DFT results

S6Te2TiW3 [P3m1, no. 156]
functional: rVV10
remark: without LO-TO splitting
ω_max(Γ): 394 1/cm

nickel monoaluminide (NiAl) [P213, no. 198]
functional: HSE06 hybrid DFT
remark: without LO-TO splitting
ω_max(Γ): 389 1/cm

Cu2InGaSe2S2 [Fmm2], -0.75% uniaxial strain along [010]
functional: r2SCAN meta-GGA
remark: without LO-TO splitting
ω_max(Γ): 329 1/cm

La2Mg [Cmcm, no. 63], +1% biaxial strain parallel to (001)
functional: SevenNet-l3i5 (machine-learned potential)
remark: without LO-TO splitting
ω_max(Γ): 165 1/cm